formula	system	functional	remark	initial-state O 1s binding energy relative to the average for oxygen in the defect-free film [eV]	initial-state ΔBE(O 1s) vs. the same atom without the defect [eV]
amorphous InGaZnO4 of low density (5.24 g/cm³)	O atom (bonded to 1 In, 1 Ga and 1 Zn; 2.92 Å from the defect) at interstitial H (charge +1; as a hydroxyl; nearest metals In at 2.6 Å, In at 2.7 Å, Ga at 3.0 Å, Ga at 3.1 Å and Zn at 3.1 Å)	r²SCAN	not checked against measurements; a learned potential made the glass; without the cell's charged background, about 0.2 eV higher per unit of positive charge; with the core hole its sign may differ	-0.07	0.04